Simulation summary

Crystal, Space group, System, Theory, Remark, "Theoretical direct gap Eg,dir [eV]"
ScAlO3, R3c, -, PBE, -, 4.758
monoclinic CdZnCl4 (cadmium zinc chloride), C2/m, -, HSE06@PBE, -, 5.175
RbLi2H3, P-3m1, "(11-20) surface, 5.0 Å film", HSE06, "doubtful: the cells may differ in a second way, such as a distortion that only some of them made, so their differences needn't come from the stated change", 3.866
NaLaO2, I41/amd, "(110) surface, 10.2 Å film", PW91, -, 1.948